Simulation summary

With EV93, we obtain for ordered Cd$_{0.25}$Hg$_{0.25}$Zn$_{0.5}$S (I$\bar{4}$2m) a hole mass (harmonic mean over directions) of 0.387 m_e.
Calculations on BeCd$_3$SeTe$_3$ (Amm2) with DFT-PBEsol yield a volume of 29.3 Å³ per atom.
Calculations on Ti$_2$Ta$_5$Mo (I4/mmm) with LDA+SOC yield a density of states within about 0.2 eV of the Fermi level of 1.497 states/eV per atom.
Calculations on ZrSn$_2$Ga (I4/mmm) with OFR2 yield a density of states within about 0.2 eV of the Fermi level of 0.693 states/eV per atom and a mean Fermi velocity of 4.459 10⁵ m/s.